DFT results

* cadmium zinc telluride (CdZn2Te3) (Cm, #8), Cm order with 50% unlike pairs: PET-OMat-S (machine-learned potential) average volume per atom 31.7 Å^3/atom